Calculated properties

Formula, Symmetry, System, Functional, Result
TaNb6N7, R-3, -, PBEsol, density of electronic states g(E) within roughly 0.4 eV on either side of the Fermi level 0.423 states/eV per atom
Sn3SiO8, R-3, +0.5% biaxial strain in the (0001) plane, LAK, theoretical E_gap 2.17 eV
CuPt-ordered In0.5Ga0.5Sb, -, +1.5% biaxial strain in the (0001) plane, PBEsol, length of lattice vector a 4.534 angstrom; c-axis lattice parameter 21.75 angstrom; density ρ 5.506 g/cc; nearest-neighbor distance averaged over all atoms 2.709 angstrom; shortest In–X distance (X in the first shell) 2.798 angstrom; largest In–ligand distance in the first coordination shell 2.822 angstrom
Mo6Fe4Ni2C, Fd-3m, -, PBE, average volume per atom 12.6 Å3/atom
rhombohedral CaHgC2O6, "R-3, no. 148", -, PBEsol, compression modulus 83 GPa
tetragonal ordered Al0.4Ga0.6P, "I-4m2, no. 119", -, PBE, density ρ 3.328 g/cc; nearest-neighbor distance averaged over all atoms 2.382 angstrom; length of lattice vector a 3.894 angstrom; c-axis lattice parameter 27.50 angstrom; ⟨d⟩ from the Al site to its 4 NNs 2.382 angstrom
wurtzite CdSe, -, +3% uniaxial strain along [0001], optB88-vdW, frequency of the lowest Γ-point optical mode (negative values denote imaginary frequencies) 26.66 cm-1
tetragonal In2SbBi, "P-4m2, no. 115", -, rev-vdW-DF2, average volume per atom 38.5 Å3/atom
trigonal WTiS3Te, "P3m1, no. 156", -, r²SCAN+D3(BJ), density ρ 6.152 g/cc; nearest-neighbor distance averaged over all atoms 2.467 angstrom; length of lattice vector a 3.387 angstrom; c-axis lattice parameter 12.38 angstrom; ⟨d⟩ from the Ti site to its 3 NNs 2.365 angstrom
trigonal CuGe2SnTe5, "P3m1, no. 156", -, rev-vdW-DF2, average volume per atom 26.8 Å3/atom
orthorhombic K2S3, "Cmc2_1, no. 36", +1.5% biaxial strain in the (001) plane, r²SCAN+D3(BJ)-ATM, ε(0) 6.7
orthorhombic Gd5Sn2Ge2, "Cmce, no. 64", -, PBE+U, highest spin moment of any atom 7.050 μB